Calculated properties

compound  space group  functional  remark  ΔH_mix relative to CdGeP₂ (I4̄2d) and PbGeP₂ (I4̄2d) [meV per atom]
PbCdGe₂P₄  I4̄  HSE  doubtful: the cell and its end members may not have kept one structure  73.64